Simulation summary

Calculations on the niobium gallium hydride Nb6Ga4H (#6) with r2SCAN yield a ρ of 8.23 g/cm^3, a cohesive energy of the solid of 5.21 eV/atom and a density of states at the Fermi level of 0.298 per eV per atom.

Calculations on LuAlB2O6 (#15) with r2SCAN yield a B0 of 232 GPa.

With r2SCAN, we obtain for the platinum aluminum niobium oxide PtAlNbO6 (#4) a ρ of 7.21 g/cm^3, a ΔE vs. competing phases of 41 meV atom⁻¹ and a cohesive energy of the solid of 5.87 eV/atom.

Calculations on Ba(BF4)F (#4) with a fit to the RPA's screening (on r²SCAN's bands) yield an inverse screening length μ of 1.45 Å⁻¹.

Calculations on the potassium beryllium phosphide KBe4P3 (#123) with HSE06 yield a calculated electronic band gap of 1.32 eV.

With r2SCAN, we obtain for the titanium nickel germanide TiNiGe (#186) a formation energy from the elements of -0.71 eV/atom.

Calculations on the titanium vanadium nitride Ti3VN4 (#221) with PBEsol yield a largest local moment of 0.89 μ_B, a μ0M of 0.00 T, a magnitude of the spin polarization at the Fermi level of 0.00 % and an energy change from FM to the most stable non-FM ordering of -21 meV per magnetic atom.

Calculations on chalcopyrite-type ZnGeP2 with r²SCAN+rVV10 yield a ρ of 4.21 g/cm^3, a ΔE vs. competing phases of -46 meV atom⁻¹ and a cohesive energy of the solid of 3.49 eV/atom. When it is measured, the density is 4.175 g/cm³ (chalcopyrite).

Calculations on V2SiO4 (#62) with r²SCAN+U yield a volume of 11.1 Å^3/atom.

With HSE06, we obtain for Fe2GeO5 (#55) a volume of 12.4 Å^3/atom.

Calculations on the magnesium palladium indium antimonide MgPdInSb3 (#160) with r²SCAN+rVV10 yield a net magnetization of 0.00 μ_B/atom.

With r2SCAN, we obtain for B6C (#166) a net magnetization of 0.00 μ_B/atom.

Calculations on the yttrium copper sulfide Y2Cu2S3 (#166) with r2SCAN yield a formation energy from the elements of -1.35 eV/atom.

Calculations on V3AlBi intermetallic (#160) with r²SCAN+rVV10 yield a net magnetization of 0.04 μ_B/atom.

Calculations on the (211) surface of HfOs3B (Pm-3m) with PBEsol yield a surface energy of 3.32 J/m².

Calculations on SrP2O6 (#4) with r²SCAN+rVV10 yield an elastic shear modulus of 23 GPa and a Young's modulus of elasticity of 61 GPa.

Calculations on the tin molybdenum nitride SnMoN2 (#39) with r²SCAN+rVV10 yield a ρ of 7.03 g/cm^3, a cohesive energy of the solid of 5.04 eV/atom and a density of states at the Fermi level of 0.23 per eV per atom.

Calculations on NaRuO3 (R-3) with r2SCAN yield a largest local moment of 1.40 μ_B, a μ0M of 0.00 T and an energy change from FM to the most stable non-FM ordering of -208 meV per magnetic atom.

Calculations on cubic Ca2Ge with r2SCAN yield a ρ of 2.75 g/cm^3, a ΔE vs. competing phases of -75 meV atom⁻¹ and a cohesive energy of the solid of 3.41 eV/atom.

With r2SCAN, we obtain for the potassium barium mercury antimonide KBaHgSb (#129) a net magnetization of 0.00 μ_B/atom.

With r²SCAN+U, we obtain for dehydrated dioptase (CuSiO3) a formation energy from the elements of -2.16 eV/atom.

Calculations on Sm2Cr2Co15 (R-3m) with r2SCAN yield a ρ of 8.76 g/cm^3, a ΔE vs. competing phases of 71 meV atom⁻¹ and a density of states at the Fermi level of 0.85 per eV per atom.

Calculations on a (10-15)-oriented TiTa2W2B4C3 surface (#187) with PBEsol yield a surface energy of 3.66 J/m².

Calculations on C21N (#2) with r2SCAN yield a net magnetization of 0.00 μ_B/atom.

Calculations on the tantalum nickel hydride Ta2NiH3 (#33) with derived from the RPA on the volume (on r²SCAN's orbitals) yield a density (RPA) of 13.35 g/cm^3.

With HSE06, we obtain for K2Pt3TiI6Cl6 (C2/m) a calculated electronic band gap of 1.31 eV.

With r²SCAN+rVV10, we obtain for the calcium cadmium oxide Ca2CdO3 (#139) a ρ of 4.99 g/cm^3, a ΔE vs. competing phases of 1 meV atom⁻¹ and a cohesive energy of the solid of 5.02 eV/atom.

With HSE06 fit to orders, Monte Carlo, we obtain for ZnFe2S4 (Pc) (transition: Curie) a Curie temperature TC from exchange parameters fitted to HSE06 energies of magnetic configurations of 897 K.

With r²SCAN+rVV10, we obtain for TiRuTeO7 (#5) a calculated minimum direct energy gap of 0.67 eV.

With r2SCAN, we obtain for the gallium ruthenium oxide Ga2RuO6 (#33) a volume of 11.3 Å^3/atom.

Calculations on Ca2MgBe6Al3As9 (#173) with r2SCAN yield a ρ of 3.85 g/cm^3 and a cohesive energy of the solid of 3.68 eV/atom.

Calculations on HoOCl (#59) with r²SCAN+rVV10 yield an elastic shear modulus of 20 GPa and a Young's modulus of elasticity of 51 GPa.